Formula, Space group, Case, Functional, ΔEf [eV per atom]
trigonal Hg3Cd2Te5, P3221, -, r²SCAN+rVV10, -0.3
T′-Nd2CuO4, I4/mmm, -, DFT (r2SCAN), -2.8
InGaSe3, P61, -, r²SCAN+rVV10, -0.7
triclinic Ba7ScHf6O20(OH), P1, -, DFT (r2SCAN), -3.5
rhombohedral Ba4HfIr2O12, R-3m, -, DFT (r2SCAN), -2.4
triclinic AgBi2SbO6, P-1, -, r²SCAN+rVV10, -1.3
MgAu, Pnma, -, DFT (r2SCAN), -0.5
Ca2GaSnN3, Cm, -, DFT (r2SCAN), -0.7
monoclinic Lu2TaMnC3, Cm, -, DFT (r2SCAN), -0.5
monoclinic ZnGa2TiO6, Cm, -, DFT (r2SCAN), -2.4
triclinic MoSbS4, P1, -, r²SCAN+rVV10, -0.6
orthorhombic Ba3Nb2Mo2O12, Fdd2, -, DFT (r2SCAN), -2.8
monoclinic SrInRuO5, P21/c, -, DFT (r2SCAN), -1.9
monoclinic Tb2Mo3Si4, P21/c, -, DFT (r2SCAN), -0.7
orthorhombic NbMnAuSnSi, Pmc21, -, DFT (r2SCAN), -0.3
triclinic NiMnO3, P-1, -, DFT (r2SCAN), -1.7
rhombohedral Ti3Mo18Re6Se32, R3, -, DFT (PBEsol), -0.6
trigonal AuMoN, P-3, -, DFT (r2SCAN), -0.3
triclinic CuMoF5, P-1, -, r²SCAN+U, -2.4
tetragonal NiMo2O6, P42/mnm, -, hybrid DFT (HSE06), -1.8
BaFeSn, P-1, -, DFT (r2SCAN), -0.5
orthorhombic Mg5B4, Immm, -, DFT (r2SCAN), 0.0
cubic Fe4Rh3Ir9, Pm-3m, -, DFT (r2SCAN), -0.1
PrZn3WN5, P1, -, DFT (r2SCAN), -0.6
cubic CrAs, P213, spin-paired calculation, DFT (r2SCAN), 0.1
triclinic Sr3AlWN5, P-1, -, DFT (r2SCAN), -1.2
SrZn2Sn2, P21/m, -, DFT (r2SCAN), -0.4
orthorhombic LiFe2O3, Pnna, -, r²SCAN+U, -1.7
TiIrO4, I-4m2, -, DFT (r2SCAN), -1.9
orthorhombic CrVTe4, Pnma, -, optB88-vdW, -0.2
rhombohedral Sc2Si2N4Se, R-3, -, r²SCAN+rVV10, -1.6
TcTe2O6, P-421m, -, DFT (r2SCAN), -1.2